Calculated properties

| compound | symmetry | case | functional | volume [Å³/atom] |
|---|---|---|---|---|
| Cd3ZnS3Te | P3m1 | at 3 GPa | DFT-HSE06 | 25 |
| In2Sc3Ga2N7 | I4mm | - | DFT-PBEsol | 11 |